Relaxed structures from a DFT study of interstitial H in amorphous In-Ga-Mg oxide (In:Ga:Mg = 1:1:1)

They can include metastable forms and reference structures, such as a clean host or a free molecule. Learned potentials proposed many of the starting structures, and made any amorphous part.

A periodic cell (Ga22HIn22Mg22O88, charge +1), relaxed in HSE06:
155
Lattice="12.4288 0 0 0 12.4288 0 0 0 12.4288" pbc="T T T"
In 1.875 0.183 0.392
O 8.31 11.508 0.407
Ga 1.393 4.46 0.481
In 6.708 4.58 0.52
O 8.445 5.63 0.503
O 5.466 6.318 0.468
Ga 8.381 9.709 0.622
Mg 6.925 0.702 0.689
O 8.702 1.649 0.732
O 5.816 2.78 0.716
O 12.383 8.499 0.693
Ga 9.82 0.124 0.782
O 0.293 2.767 0.754
Ga 11.456 6.947 0.751
Ga 11.143 3.826 0.912
In 1.964 8.887 0.859
O 3.105 1.762 1.129
O 2.491 6.749 1.054
O 12.214 5.306 1.208
O 4.948 9.61 1.602
O 10.882 10.791 1.576
In 6.209 7.913 1.667
O 5.566 0.142 1.907
H 11.671 11.178 1.981
O 1.074 0.25 2.308
O 9.968 3.78 2.293
O 2.127 4.199 2.278
O 10.446 7.086 2.317
O 8.331 9.19 2.402
O 10.446 0.654 2.54
O 7.051 4.675 2.639
In 8.955 5.621 2.576
In 1.117 2.344 2.728
Ga 2.511 5.933 2.664
Ga 5.211 10.992 2.716
In 10.437 9.101 2.824
O 2.067 9.502 2.791
In 4.111 1.24 2.892
Ga 9.379 2.126 2.851
O 7.642 1.607 3.264
Ga 6.75 3.175 3.551
O 1.198 6.803 3.578
O 6.398 7.744 3.688
In 1.588 11.255 3.747
O 3.739 11.702 3.662
O 3.942 5.844 3.832
O 11.949 10.404 3.941
O 12.4 3.421 4.048
Ga 10.843 11.998 4.046
O 5.07 2.702 4.058
O 2.591 2.033 4.229
O 6.307 10.874 4.19
Mg 2.199 8.31 4.295
Mg 7.589 9.347 4.373
Mg 7.588 12.378 4.435
In 0.164 5.341 4.533
O 8.747 5.898 4.637
O 9.241 11.375 4.63
O 9.846 2.388 4.696
Ga 4.955 7.229 4.7
In 3.484 3.969 4.822
O 10.057 8.723 4.848
O 3.957 8.728 5.031
O 11.94 0.497 5.15
Mg 4.622 10.808 5.329
O 7.157 3.502 5.397
Mg 11.622 2.384 5.46
Ga 9.786 7.063 5.5
Mg 12.027 8.875 5.525
O 1.911 5.033 5.824
Mg 7.291 5.357 5.811
O 11.587 6.601 5.804
O 2.034 11.452 5.797
Mg 2.767 1.005 5.99
Ga 8.63 2.495 5.968
O 7.513 0.977 6.122
O 5.528 6.121 6.051
O 1.406 8.358 6.096
O 4.628 0.287 6.3
In 5.69 2.1 6.28
O 7.731 9.525 6.376
In 9.508 10.466 6.602
O 3.828 2.996 6.677
In 0.241 11.954 6.811
O 11.709 3.723 6.928
Mg 3.011 9.197 6.926
O 11.59 10.09 6.948
Mg 1.829 6.684 7.039
O 1.255 1.599 7.109
O 4.708 10.146 7.221
In 1.35 3.697 7.327
O 9.45 7.153 7.287
O 9.143 2.618 7.724
O 7.674 5.041 7.725
Mg 11.166 6.208 7.748
Ga 5.104 6.349 7.849
O 3.536 7.356 7.811
O 9.839 12.101 7.791
Ga 4.906 11.813 7.918
Mg 6.626 9.628 8.03
In 8.086 0.767 8.223
O 6.242 2.312 8.341
Ga 8.057 6.714 8.326
O 6.413 7.561 8.432
Ga 10.741 3.249 8.461
O 1.043 5.622 8.504
O 6.617 11.702 8.581
Mg 12.37 9.456 8.68
Mg 4.262 2.98 8.831
O 0.446 11.966 8.848
O 5.164 4.796 8.86
Ga 6.865 3.955 8.974
O 2 9.556 8.98
O 3.696 0.009 9.14
Mg 1.087 1.474 9.117
O 2.333 3.293 9.143
O 11.597 7.67 9.05
O 10.596 4.938 9.211
O 11.58 1.962 9.458
Mg 10.771 12.276 9.599
O 8.139 9.609 9.668
In 3.494 8.324 9.754
Ga 2.178 4.949 9.952
O 5.271 9.357 10.041
O 11.169 10.25 10.038
Mg 12.094 6.046 10.133
O 8.411 6.895 10.117
In 1.981 11.342 10.137
O 8.774 0.625 10.188
In 9.926 8.492 10.18
O 3.317 6.334 10.405
Mg 6.907 8.251 10.415
Mg 7.666 11.412 10.424
O 7.725 3.834 10.628
Ga 4.629 0.405 10.721
O 4.461 2.199 10.723
O 1.336 0.944 11.003
In 9.362 5.22 11.03
O 0.851 4.92 11.191
Mg 8.851 2.238 11.292
Mg 11.985 1.887 11.424
O 10.844 6.622 11.502
O 6.105 12.054 11.472
O 10.436 3.39 11.715
O 3.517 11.687 11.72
O 11.094 0.118 11.88
O 3.485 8.542 11.899
In 5.015 10.141 11.978
In 11.602 10.289 12.049
O 1.224 10.666 12.126
O 3.236 4.423 12.222
Ga 3.753 6.363 12.198
O 9.845 9.072 12.219
O 6.884 8.858 12.334
Ga 4.125 2.83 12.41

A periodic cell (Ga22HIn22Mg22O88, charge -1), relaxed in r2SCAN:
155
Lattice="12.4288 0 0 0 12.4288 0 0 0 12.4288" pbc="T T T"
In 2.193 0.008 0.388
O 8.406 1.76 0.393
In 6.736 4.563 0.392
O 8.458 5.679 0.408
O 5.476 6.323 0.419
O 8.272 11.514 0.36
Ga 1.365 4.526 0.457
Mg 6.702 0.865 0.563
Ga 9.58 0.385 0.668
O 0.258 2.809 0.705
O 5.744 2.817 0.745
Ga 11.429 6.97 0.731
Ga 8.409 9.714 0.706
Ga 11.102 3.834 0.889
In 1.993 8.875 0.875
O 2.394 6.697 0.961
O 12.334 8.536 1.034
H 3.64 11.618 1.071
O 3.078 1.862 1.154
O 12.172 5.329 1.161
O 5.045 9.638 1.509
In 6.279 7.934 1.649
O 10.853 10.832 2.053
O 1.081 0.229 2.213
O 5.837 0.253 2.174
O 2.081 4.253 2.242
O 10.409 0.977 2.291
O 9.961 3.926 2.319
O 10.444 7.063 2.316
O 8.109 8.932 2.329
O 7 4.761 2.536
In 8.859 5.765 2.502
In 1.158 2.297 2.609
Ga 2.452 6.001 2.646
Ga 5.171 11.019 2.642
O 2.403 9.498 2.725
In 4.152 1.27 2.878
In 11.077 8.964 2.883
Ga 9.57 2.351 3.139
O 7.824 1.792 3.28
Ga 6.792 3.268 3.489
Ga 10.77 12.015 3.51
O 1.119 6.819 3.576
In 1.609 11.237 3.642
O 3.74 11.749 3.63
O 6.252 7.715 3.736
O 3.895 5.843 3.77
O 5.123 2.775 4.036
O 12.416 3.308 4.006
O 6.261 10.805 4.141
O 2.614 2.05 4.178
O 0.171 9.671 4.16
Mg 7.496 12.416 4.227
Mg 1.902 8.476 4.335
Mg 7.518 9.274 4.278
O 9.25 11.518 4.423
In 0.126 5.256 4.472
O 8.634 5.966 4.573
Ga 4.789 7.253 4.704
O 12.018 0.209 4.751
In 3.466 3.986 4.772
O 10.044 8.787 4.78
O 10.046 2.409 4.909
O 3.778 8.731 5.082
Mg 4.552 10.769 5.252
O 7.23 3.559 5.363
Ga 9.709 7.118 5.396
Mg 11.9 2.174 5.513
O 11.5 6.558 5.688
Mg 11.997 8.627 5.702
O 1.889 5.032 5.786
Mg 7.206 5.427 5.77
O 2.112 11.42 5.774
Mg 2.786 1.001 5.944
O 7.548 0.991 6.029
Ga 8.662 2.526 6.01
O 5.388 6.06 6.022
O 4.712 0.302 6.067
In 5.712 2.144 6.185
O 1.351 8.257 6.321
O 7.718 9.554 6.303
In 9.513 10.528 6.341
O 3.772 2.941 6.628
In 0.209 11.793 6.603
O 1.073 1.622 6.848
O 11.719 3.777 6.917
Mg 2.96 9.225 6.943
O 11.524 10.017 6.951
Mg 1.944 6.617 7.085
O 9.45 7.121 7.196
O 4.665 10.215 7.206
In 1.377 3.699 7.32
Mg 11.118 6.089 7.63
O 9.912 12.135 7.612
O 7.625 5.077 7.684
Ga 4.94 11.933 7.747
O 9.133 2.63 7.79
O 3.604 7.384 7.812
Ga 5.118 6.323 7.851
Mg 6.587 9.659 7.974
In 8.098 0.692 8.125
O 6.287 2.305 8.258
Ga 8.095 6.736 8.291
Ga 10.787 3.215 8.444
O 6.45 7.569 8.362
O 1.136 5.561 8.521
O 6.597 11.695 8.549
Mg 12.412 9.28 8.56
O 0.428 12.033 8.648
O 3.856 0.609 8.725
Mg 4.232 2.74 8.765
O 5.09 4.731 8.815
Ga 6.813 3.964 8.912
O 11.561 7.595 8.939
O 1.956 9.488 8.925
Mg 1.156 1.413 9.068
O 2.307 3.181 9.142
O 10.612 4.914 9.191
Mg 10.819 12.26 9.447
O 11.627 1.937 9.463
In 3.533 8.365 9.721
O 8.276 9.686 9.679
Ga 2.263 4.85 10.013
Mg 12.151 6.032 10.042
O 5.357 9.321 9.971
O 8.842 0.577 10.074
O 8.493 6.951 10.067
In 10.057 8.576 10.225
O 11.531 10.25 10.17
In 1.495 11.131 10.193
O 3.315 6.347 10.362
Mg 7.011 8.301 10.381
Ga 4.535 0.375 10.462
Mg 7.684 11.437 10.525
O 7.674 3.91 10.573
O 4.446 2.172 10.75
O 1.302 0.778 11.033
Mg 8.821 2.29 11.049
In 9.406 5.265 10.977
O 3.453 11.401 10.978
O 0.826 4.888 11.147
O 10.922 6.728 11.436
O 5.986 12.128 11.436
Mg 12.034 1.825 11.458
O 10.397 3.411 11.681
O 10.997 0.146 11.933
O 3.512 8.499 11.878
In 5.006 10.157 11.895
O 3.194 4.439 12.089
Ga 3.767 6.435 12.152
O 6.946 8.917 12.239
O 1.182 10.582 12.241
O 9.925 9.172 12.276
Ga 4.081 2.865 12.388
In 11.524 10.519 12.394

A periodic cell (Ga22HIn22Mg22O88, charge -1), relaxed in HSE06:
155
Lattice="12.4288 0 0 0 12.4288 0 0 0 12.4288" pbc="T T T"
O 8.302 11.475 0.308
In 2.16 0.023 0.4
O 8.38 1.742 0.375
In 6.712 4.604 0.44
O 8.457 5.65 0.42
Mg 6.648 0.925 0.512
Ga 1.331 4.521 0.451
O 5.452 6.338 0.453
Ga 9.552 0.379 0.658
O 0.236 2.805 0.708
O 5.729 2.862 0.702
Ga 11.402 6.975 0.716
Ga 8.413 9.687 0.691
Ga 11.081 3.829 0.877
In 1.991 8.884 0.869
O 2.402 6.713 0.987
O 12.348 8.511 1.035
O 3.072 1.874 1.149
O 12.136 5.329 1.136
H 3.578 11.61 1.065
O 5.058 9.696 1.475
In 6.248 7.975 1.635
O 5.781 0.297 2.097
O 10.901 10.801 2.079
O 1.089 0.254 2.246
O 2.048 4.257 2.213
O 10.366 0.939 2.296
O 9.954 3.896 2.316
O 10.411 7.09 2.289
O 8.058 8.956 2.318
In 8.881 5.741 2.511
In 1.154 2.32 2.619
O 7.024 4.742 2.564
Ga 5.19 11.066 2.615
Ga 2.43 5.987 2.652
O 2.408 9.485 2.718
In 4.135 1.294 2.873
In 11.158 8.938 2.892
Ga 9.563 2.327 3.146
O 7.818 1.772 3.303
Ga 6.8 3.253 3.516
Ga 10.778 11.997 3.515
O 1.112 6.794 3.61
In 1.643 11.227 3.622
O 3.752 11.768 3.609
O 6.214 7.731 3.705
O 3.866 5.821 3.789
O 5.128 2.771 4.045
O 0 3.317 4.029
O 6.263 10.849 4.12
O 2.623 2.086 4.175
O 0.219 9.667 4.174
Mg 1.916 8.465 4.337
Mg 7.474 9.286 4.253
Mg 7.535 12.412 4.284
O 9.267 11.505 4.438
In 0.15 5.242 4.547
O 8.637 5.998 4.57
Ga 4.784 7.237 4.692
O 11.992 0.205 4.782
In 3.487 3.985 4.809
O 10.125 8.775 4.781
O 10.045 2.414 4.909
O 3.782 8.717 5.076
Mg 4.541 10.792 5.232
O 7.241 3.556 5.377
Ga 9.726 7.129 5.401
Mg 11.9 2.162 5.516
O 11.504 6.541 5.724
Mg 12.029 8.629 5.715
O 2.128 11.452 5.735
O 1.906 5.013 5.829
Mg 7.219 5.428 5.763
Mg 2.8 1.019 5.935
O 7.559 0.998 6.049
Ga 8.673 2.524 6.024
O 5.405 6.068 6.013
O 4.721 0.309 6.062
In 5.725 2.137 6.197
O 1.376 8.242 6.33
O 7.742 9.55 6.263
In 9.538 10.513 6.328
O 3.803 2.938 6.632
In 0.254 11.783 6.592
O 1.096 1.621 6.858
O 11.728 3.739 6.923
Mg 3.005 9.177 6.936
O 11.552 10.028 6.949
Mg 1.945 6.609 7.114
O 9.447 7.148 7.196
O 4.675 10.216 7.176
In 1.363 3.691 7.347
O 9.885 12.092 7.628
O 7.635 5.088 7.674
Mg 11.1 6.134 7.66
Ga 4.951 11.928 7.731
O 9.144 2.614 7.796
Ga 5.136 6.329 7.841
O 3.612 7.372 7.826
Mg 6.601 9.662 7.925
In 8.105 0.673 8.135
O 6.293 2.311 8.256
Ga 8.097 6.743 8.287
O 6.462 7.584 8.338
Ga 10.787 3.215 8.45
O 1.129 5.558 8.537
O 6.608 11.678 8.512
Mg 12.406 9.3 8.579
O 0.445 12.018 8.641
O 3.881 0.601 8.717
Mg 4.239 2.739 8.764
O 5.112 4.743 8.805
Ga 6.825 3.968 8.897
O 11.557 7.615 8.961
O 1.949 9.477 8.955
Mg 1.148 1.403 9.07
O 2.314 3.189 9.145
O 10.607 4.917 9.182
Mg 10.819 12.238 9.428
O 11.632 1.934 9.462
In 3.517 8.35 9.734
O 8.291 9.689 9.693
Ga 2.255 4.853 10.027
Mg 12.134 6.029 10.047
O 5.335 9.299 9.97
O 8.846 0.579 10.075
O 8.486 6.955 10.061
In 10.052 8.58 10.235
O 11.512 10.264 10.175
In 1.497 11.13 10.205
O 3.312 6.345 10.375
Mg 7.01 8.32 10.359
Ga 4.527 0.371 10.454
O 7.693 3.912 10.543
Mg 7.719 11.433 10.562
O 4.426 2.161 10.751
O 1.29 0.767 11.04
Mg 8.808 2.294 11.043
In 9.383 5.263 10.972
O 3.45 11.401 10.972
O 0.813 4.893 11.145
O 10.894 6.718 11.427
O 5.986 12.126 11.41
Mg 12.019 1.81 11.457
O 10.378 3.409 11.674
O 3.499 8.5 11.884
In 5.003 10.161 11.866
O 10.992 0.145 11.959
O 3.168 4.446 12.083
Ga 3.75 6.442 12.166
O 6.944 8.904 12.223
O 1.159 10.585 12.243
O 9.946 9.154 12.286
Ga 4.056 2.877 12.374
In 11.51 10.529 12.399

A periodic cell (Ga22HIn22Mg22O88, charge -1), relaxed in r2SCAN:
155
Lattice="12.4288 0 0 0 12.4288 0 0 0 12.4288" pbc="T T T"
O 6.832 8.803 0.009
In 1.94 0.246 0.259
O 5.359 6.031 0.256
O 8.359 1.686 0.442
Ga 1.351 4.515 0.408
In 6.804 4.507 0.485
O 8.428 5.791 0.505
O 8.382 11.365 0.488
O 5.751 2.766 0.615
Ga 9.586 0.375 0.721
Mg 6.624 0.903 0.73
O 0.178 2.775 0.736
O 2.207 6.303 0.677
Ga 11.433 6.93 0.797
Ga 8.371 9.52 0.789
O 3.338 1.602 0.947
Ga 11.027 3.824 0.954
O 12.28 8.548 0.997
In 2.219 8.611 1.095
O 12.169 5.279 1.269
In 5.418 7.837 1.425
O 4.886 9.887 1.505
O 2.222 4.087 2.07
O 10.972 10.872 2.078
O 1.085 0.333 2.171
O 10.359 1.011 2.323
O 5.888 0.236 2.434
O 8.689 8.765 2.421
O 10.071 4.012 2.485
Ga 2.655 5.885 2.537
O 3.51 7.66 2.533
O 7.058 4.747 2.579
In 8.386 6.489 2.564
O 10.628 6.885 2.585
In 1.06 2.394 2.668
In 11.163 8.962 2.827
In 4.085 1.265 2.883
Ga 5.143 11.001 2.876
Ga 9.537 2.432 3.151
O 6.391 7.443 3.233
O 7.814 1.85 3.302
O 3.495 11.688 3.289
O 1.244 6.623 3.472
Ga 10.68 12.045 3.498
Ga 6.766 3.318 3.572
O 4.072 5.453 3.724
In 11.973 5.486 3.697
In 1.459 11.425 3.774
O 0.584 9.486 3.896
O 5.127 2.688 4.086
O 0.051 3.514 4.089
Mg 8.232 9.662 4.098
O 6.475 10.62 4.068
Mg 7.385 0.061 4.16
O 2.548 1.996 4.186
Mg 2.242 8.164 4.238
Ga 4.985 6.95 4.373
O 9.156 11.473 4.389
O 8.632 6.204 4.635
O 12.022 0.105 4.68
O 10.135 8.959 4.816
O 10.037 2.24 4.922
In 3.401 3.874 4.857
O 4.195 8.517 5.029
O 7.283 3.537 5.42
Mg 11.858 2.352 5.515
Ga 9.81 7.253 5.466
O 11.565 6.652 5.582
Mg 12.27 8.687 5.624
Mg 5.796 9.615 5.579
O 2.027 11.562 5.834
Mg 7.392 5.391 5.853
O 4.674 0.308 5.968
Mg 2.759 1.035 5.996
Ga 8.66 2.406 6.032
O 2.184 5.092 5.976
O 5.647 6.177 5.965
O 7.515 0.904 6.063
In 5.713 2.103 6.183
O 1.617 8.24 6.155
O 7.662 9.663 6.363
In 9.56 10.525 6.456
O 3.783 2.797 6.68
In 0.167 11.923 6.664
O 0.927 1.698 6.82
Mg 3.207 9.136 6.774
O 11.54 3.843 6.931
O 11.629 10.04 6.912
Mg 1.995 6.641 7.132
In 1.192 3.847 7.217
O 4.872 10.062 7.225
O 9.528 7.273 7.273
Ga 4.742 11.838 7.529
Mg 11.258 6.16 7.63
O 9.773 12.122 7.703
O 9.039 2.597 7.819
O 7.753 5.122 7.755
Ga 5.191 6.411 7.758
O 3.665 7.435 7.847
In 7.937 0.71 8.236
O 6.282 2.363 8.241
Ga 8.146 6.805 8.327
O 6.486 7.622 8.434
Mg 6.573 9.763 8.368
Ga 10.632 3.319 8.469
O 0.894 5.64 8.468
Mg 4.204 2.961 8.679
O 5.147 4.821 8.742
O 0.33 12.059 8.714
O 3.542 0.118 8.75
Mg 12.361 9.52 8.751
O 6.192 11.963 8.759
Ga 6.848 4.006 8.912
Mg 0.938 1.57 8.986
O 2.217 3.215 8.97
O 11.584 7.728 9.041
O 1.979 9.573 9.031
O 10.514 5.014 9.216
O 11.459 2.005 9.455
Mg 10.733 12.316 9.534
In 3.479 8.321 9.795
O 8.072 9.748 9.805
In 1.989 11.503 9.88
Ga 2.062 4.744 9.986
O 5.286 9.385 10.02
O 8.777 0.588 10.137
Mg 12.083 6.083 10.091
O 8.466 7.009 10.131
O 11.148 10.356 10.14
Ga 4.874 0.265 10.245
O 3.026 6.305 10.247
In 9.965 8.591 10.207
O 4.583 2.063 10.461
Mg 6.914 8.243 10.528
O 7.674 3.927 10.596
O 1.28 1.047 10.893
Mg 7.877 11.437 10.885
Mg 8.752 2.295 11.116
O 0.625 4.696 11.11
In 9.354 5.302 11.055
O 3.533 11.673 11.34
Mg 11.951 1.98 11.413
O 10.9 6.666 11.53
O 6.113 12.111 11.566
O 10.303 3.426 11.755
O 3.131 4.191 11.755
O 10.971 0.206 11.938
In 5.027 10.237 11.921
O 0.998 10.898 11.854
Ga 3.678 6.14 11.96
O 3.832 8.208 11.978
Ga 4.156 2.71 12.125
O 9.857 9.08 12.261
H 1.534 10.181 12.295
In 11.394 10.513 12.317

A periodic cell (Ga22HIn22Mg22O88, charge -1), relaxed in HSE06:
155
Lattice="12.4288 0 0 0 12.4288 0 0 0 12.4288" pbc="T T T"
O 6.823 8.794 0
In 1.944 0.266 0.269
O 5.342 6.03 0.277
O 8.332 1.671 0.433
Ga 1.343 4.531 0.406
In 6.782 4.527 0.529
O 8.407 5.782 0.518
O 8.367 11.349 0.489
O 5.753 2.787 0.559
Ga 9.552 0.366 0.724
Mg 6.59 0.916 0.695
O 0.174 2.774 0.732
O 2.207 6.307 0.681
Ga 11.426 6.92 0.801
Ga 8.359 9.507 0.789
O 3.36 1.604 0.936
Ga 11.026 3.818 0.95
O 12.251 8.54 0.988
In 2.248 8.652 1.109
O 12.161 5.274 1.273
In 5.414 7.844 1.414
O 4.914 9.896 1.497
O 2.211 4.095 2.056
O 10.979 10.847 2.088
O 1.116 0.368 2.184
O 10.335 0.981 2.325
O 5.875 0.269 2.405
O 8.665 8.749 2.418
O 10.068 3.98 2.473
Ga 2.653 5.887 2.53
O 3.523 7.648 2.531
O 7.069 4.731 2.606
In 8.382 6.497 2.571
O 10.636 6.883 2.596
In 1.062 2.424 2.669
In 11.225 8.95 2.83
In 4.082 1.284 2.881
Ga 5.157 11.032 2.851
Ga 9.553 2.414 3.164
O 6.384 7.41 3.199
O 7.829 1.844 3.33
O 3.51 11.709 3.28
O 1.251 6.62 3.479
Ga 10.693 12.027 3.494
Ga 6.781 3.304 3.599
O 4.053 5.444 3.734
In 11.983 5.5 3.702
In 1.48 11.436 3.761
O 0.629 9.495 3.897
O 6.487 10.647 4.042
O 5.138 2.683 4.101
O 0.034 3.528 4.078
Mg 8.257 9.671 4.092
Mg 7.41 0.061 4.171
O 2.56 2.036 4.179
Mg 2.258 8.162 4.219
Ga 5.002 6.926 4.353
O 9.174 11.473 4.396
O 8.638 6.232 4.635
O 12.028 0.07 4.68
O 10.2 8.961 4.792
O 10.048 2.231 4.936
In 3.418 3.883 4.886
O 4.241 8.503 5.004
O 7.296 3.535 5.436
Mg 11.863 2.381 5.525
Ga 9.827 7.274 5.459
Mg 5.85 9.609 5.545
O 11.575 6.652 5.588
Mg 12.304 8.698 5.625
Mg 7.407 5.396 5.845
O 2.04 11.606 5.802
O 4.663 0.325 5.992
Mg 2.762 1.063 5.982
Ga 8.665 2.393 6.038
O 2.189 5.077 6.005
O 5.654 6.167 5.956
O 7.513 0.903 6.07
O 1.657 8.244 6.146
In 5.72 2.096 6.194
O 7.729 9.609 6.244
In 9.581 10.53 6.43
O 3.804 2.807 6.687
Mg 3.305 9.053 6.715
In 0.207 11.919 6.656
O 0.931 1.716 6.817
O 11.647 10.052 6.908
O 11.543 3.843 6.951
Mg 1.993 6.64 7.135
In 1.18 3.858 7.241
O 4.911 10.054 7.187
O 9.534 7.271 7.262
Ga 4.726 11.821 7.524
Mg 11.247 6.172 7.641
O 7.756 5.137 7.746
O 9.72 12.08 7.723
O 9.046 2.583 7.82
Ga 5.21 6.408 7.751
O 3.675 7.424 7.855
In 7.922 0.705 8.245
O 6.293 2.367 8.238
Ga 8.155 6.814 8.32
O 6.496 7.63 8.416
Mg 6.535 9.766 8.405
Ga 10.624 3.32 8.48
O 0.887 5.659 8.476
Mg 4.21 2.99 8.679
O 5.17 4.824 8.734
O 6.18 11.955 8.741
O 0.331 12.066 8.701
O 3.527 0.038 8.771
Mg 12.341 9.517 8.766
Ga 6.868 4.007 8.897
Mg 0.927 1.571 8.995
O 2.212 3.234 8.974
O 11.551 7.735 9.059
O 1.924 9.55 9.142
O 10.503 5.013 9.22
O 11.453 2.003 9.462
Mg 10.71 12.305 9.518
In 3.454 8.313 9.804
O 8.052 9.751 9.804
In 1.95 11.493 9.914
Ga 2.053 4.763 9.992
O 5.261 9.369 10.02
O 8.758 0.59 10.139
Mg 12.052 6.087 10.1
O 8.463 7.016 10.124
O 11.134 10.362 10.142
Ga 4.838 0.246 10.24
O 3.049 6.301 10.245
In 9.945 8.605 10.208
O 4.55 2.043 10.441
Mg 6.91 8.244 10.527
O 7.693 3.929 10.57
O 1.264 1.034 10.9
Mg 7.867 11.437 10.892
Mg 8.74 2.297 11.121
O 0.625 4.732 11.115
In 9.333 5.301 11.062
Mg 11.926 1.948 11.424
O 3.509 11.663 11.36
O 10.871 6.648 11.547
O 6.089 12.095 11.547
O 3.122 4.196 11.749
O 10.288 3.425 11.76
In 5.009 10.229 11.915
O 0.966 10.928 11.9
O 10.939 0.194 11.952
Ga 3.672 6.146 11.968
O 3.841 8.202 11.977
Ga 4.148 2.717 12.1
O 9.838 9.095 12.242
H 1.493 10.22 12.345
In 11.371 10.513 12.321

A periodic cell (Ga22HIn22Mg22O88, charge -1), relaxed in r2SCAN:
155
Lattice="12.4288 0 0 0 12.4288 0 0 0 12.4288" pbc="T T T"
O 8.306 11.546 0.073
Ga 4.201 2.883 0.175
In 1.814 0.176 0.392
O 5.628 6.654 0.384
O 8.364 5.526 0.469
Mg 6.915 0.778 0.641
O 8.711 1.617 0.567
In 6.48 4.7 0.62
Ga 10.934 7.206 0.598
Ga 8.524 9.837 0.598
O 4.005 4.683 0.714
Ga 1.128 5.272 0.669
Ga 9.828 0.143 0.751
O 0.055 2.666 0.827
O 5.952 2.695 0.761
O 2.225 6.761 0.82
In 1.865 8.892 0.801
Ga 11.026 3.801 0.875
O 12.201 8.523 0.996
O 11.791 5.493 1.137
O 3.015 1.89 1.178
O 10.439 10.828 1.509
O 5.005 9.629 1.603
In 6.437 8.1 1.706
O 5.506 0.109 1.808
O 10.081 7.198 2.238
O 1.226 0.224 2.34
O 9.9 3.785 2.318
O 1.708 4.564 2.314
O 8.213 9.309 2.345
O 10.6 0.773 2.468
In 1.08 2.387 2.642
Ga 3.508 5.114 2.574
In 8.833 5.575 2.571
H 0.352 7.45 2.631
O 6.873 4.651 2.738
O 2.184 9.52 2.686
Ga 5.266 10.99 2.738
In 10.461 9.185 2.79
In 3.997 1.105 2.889
Ga 9.571 2.155 3.05
O 7.824 1.548 3.217
O 3.802 6.819 3.244
Ga 6.743 2.998 3.477
O 0.59 7.309 3.562
O 3.795 11.622 3.741
O 6.636 7.715 3.754
In 1.631 11.167 3.779
Ga 10.989 11.926 3.787
O 12.02 10.307 3.856
Mg 2.466 8.14 4.009
O 5.22 2.243 4.134
O 12.4 3.384 4.074
O 2.529 1.944 4.205
O 6.411 10.915 4.182
In 0.337 5.349 4.271
Mg 7.715 9.376 4.366
Mg 7.74 12.358 4.412
O 9.384 11.312 4.49
O 8.802 5.759 4.644
Ga 5.025 7.396 4.558
In 3.572 3.824 4.779
O 10.026 8.655 4.794
O 9.959 2.376 4.854
O 12.031 0.403 5.005
O 4.104 8.911 5.01
O 7.146 3.448 5.338
Mg 12.222 8.636 5.295
Ga 9.862 6.961 5.436
Mg 4.774 10.81 5.382
Mg 11.794 2.289 5.542
Mg 7.174 5.347 5.604
O 1.934 5.08 5.728
O 11.656 6.499 5.734
O 5.382 6.096 5.855
O 1.613 8.231 5.883
O 2.023 11.373 5.863
Mg 2.725 0.925 5.993
Ga 8.64 2.572 6.01
O 7.618 0.946 6.104
In 5.705 1.982 6.262
O 4.612 0.216 6.365
O 7.795 9.626 6.357
In 9.703 10.316 6.445
O 3.751 2.903 6.664
Mg 3.039 9.241 6.789
O 11.744 9.856 6.834
In 0.128 11.859 6.762
O 1.15 1.603 7.029
O 11.743 3.73 6.966
Mg 1.886 6.667 6.968
In 1.417 3.71 7.245
O 9.506 7.137 7.234
O 4.742 10.134 7.309
O 7.627 5.045 7.537
O 10.14 12.015 7.631
Mg 11.216 6.117 7.664
Ga 5.123 6.347 7.701
O 9.126 2.6 7.779
O 3.557 7.344 7.801
Mg 6.701 9.641 8.014
Ga 4.939 11.804 8.008
In 8.285 0.574 8.089
Ga 8.058 6.693 8.206
O 6.151 2.28 8.307
O 6.427 7.573 8.273
Ga 10.768 3.216 8.465
O 1.126 5.635 8.508
O 6.693 11.682 8.568
O 5.162 4.793 8.713
Mg 12.424 9.395 8.67
Mg 4.254 2.98 8.791
Ga 6.877 3.92 8.811
O 0.468 11.927 8.81
O 11.664 7.605 8.973
O 2.032 9.512 8.995
Mg 1.083 1.456 9.068
O 2.321 3.296 9.128
O 3.697 0.107 9.164
O 10.622 4.916 9.176
O 11.604 1.931 9.465
O 8.197 9.595 9.612
Mg 10.874 12.226 9.617
In 3.577 8.281 9.714
Ga 2.239 4.984 9.918
O 8.916 0.539 10.048
O 8.361 6.851 10.02
O 5.322 9.354 10.045
Mg 12.121 5.982 10.093
In 9.963 8.438 10.07
O 11.234 10.181 10.089
In 1.982 11.309 10.132
O 7.753 3.756 10.423
Mg 6.959 8.259 10.435
O 3.472 6.232 10.511
Mg 7.701 11.429 10.477
Ga 4.534 0.544 10.786
O 4.325 2.364 10.846
O 1.345 0.925 10.977
In 9.28 5.165 10.951
Mg 8.851 2.187 11.149
O 0.993 4.964 11.275
O 10.786 6.615 11.329
Mg 11.992 1.902 11.447
O 6.064 12.196 11.389
O 10.401 3.407 11.624
O 3.492 11.713 11.748
O 11.142 0.099 11.838
O 3.506 8.584 11.889
In 5.083 10.209 11.986
O 1.173 10.607 12.092
O 9.852 8.846 12.203
In 11.519 10.345 12.174
Ga 3.83 6.641 12.307
O 6.977 9.042 12.267
